First-principles data

At the DD-r2SCAN level, Fe on Hf's site in HfZrO4 [Pc] (net spin 4 μB at charge +2 and 5 μB at charge +1, in a metastable form at charge +1) (remark: the same atoms are lower as another defect; a lower electronic state was found; such values missed their lab check) shows an effective phonon energy (charge +2, along the +2/+1 configuration coordinate) of 36 meV, a relaxation energy (charge +1, from the geometry of charge +2) of 1.47 eV, a Huang Rhys factor (charge +1, from the geometry of charge +2) of 36 and an effective phonon energy (charge +1, along the +2/+1 configuration coordinate) of 36 meV.
At the r²SCAN level, a pair made of silicon-site carbon and silicon-site aluminum in β-Si<sub>3</sub>N<sub>4</sub> (N↑ − N↓ equivalent to 2 μB at q = +1 and 1 μB at q = 0) (remark: the same atoms are lower as another defect; one charge would lose its carrier to a band; such values missed their lab check) shows an effective phonon energy (charge +1, along the +1/0 configuration coordinate) of 41 meV, a relaxation energy (charge 0, from the geometry of charge +1) of 0.73 eV, a Huang Rhys factor (charge 0, from the geometry of charge +1) of 12, an effective phonon energy (charge 0, along the +1/0 configuration coordinate) of 50 meV and an emission width at 0 K (electron capture at charge +1) of 0.58 eV.
According to r²SCAN, Be on Ga's site next to Ca on Ga's site in wurtzite GaN [P63mc] (net spin 0 μB at charge 0 and 1 μB at charge -1) (remark: one vibration describes it poorly; such values missed their lab check) has an effective phonon energy (charge 0, along the 0/-1 configuration coordinate) of 49 meV and an effective phonon energy (charge -1, along the 0/-1 configuration coordinate) of 55 meV.
According to HSE06, gallium-site potassium in monoclinic Ga<sub>2</sub>O<sub>3</sub> (at the Ga site with 4 O neighbors (average distance 1.84 Å), spin moment 4 μB in the +2 charge state and 3 μB in the +1 charge state, with the +1 charge state in a metastable structure) (remark: the same atoms are lower as another defect; the spin is unsure; such values missed their lab check) has an effective phonon energy (charge +2, along the +2/+1 configuration coordinate) of 31 meV, a relaxation energy (charge +1, from the geometry of charge +2) of 1.23 eV, a Huang Rhys factor (charge +1, from the geometry of charge +2) of 30, an effective phonon energy (charge +1, along the +2/+1 configuration coordinate) of 35 meV and an emission width at 0 K (electron capture at charge +2) of 0.54 eV.
At the HSE06 level, germanium-site boron in quartz-type GeO<sub>2</sub> (μ<sub>tot</sub>(q = +1) = 2 μB, μ<sub>tot</sub>(q = 0) = 1 μB, q = +1 in a metastable atomic configuration) (remark: the same atoms are lower as another defect; such values missed their lab check) shows an effective phonon energy (charge +1, along the +1/0 configuration coordinate) of 29 meV, a relaxation energy (charge 0, from the geometry of charge +1) of 1.42 eV, a Huang Rhys factor (charge 0, from the geometry of charge +1) of 32, an effective phonon energy (charge 0, along the +1/0 configuration coordinate) of 39 meV and an emission width at 0 K (electron capture at charge +1) of 0.62 eV.
At the r²SCAN level, Ba on Hf's site next to Ta on Hf's site in monoclinic HfO2 [P21/c] (net spin 0 μB at charge +1 and 1 μB at charge 0) (remark: one charge is never the lowest (negative U); such values missed their lab check) shows an effective phonon energy (charge +1, along the +1/0 configuration coordinate) of 40 meV, a relaxation energy (charge 0, from the geometry of charge +1) of 3.67 eV, a Huang Rhys factor (charge 0, from the geometry of charge +1) of 130 and an effective phonon energy (charge 0, along the +1/0 configuration coordinate) of 27 meV.
At the r²SCAN level, S on O's site in rutile SnO2 [P42/mnm] (net spin 0 μB at charge +2 and 1 μB at charge +1, in a metastable form at charge +2) (remark: one charge is never the lowest (negative U); one vibration describes it poorly; such values missed their lab check) shows an effective phonon energy (charge +2, along the +2/+1 configuration coordinate) of 55 meV and an effective phonon energy (charge +1, along the +2/+1 configuration coordinate) of 27 meV.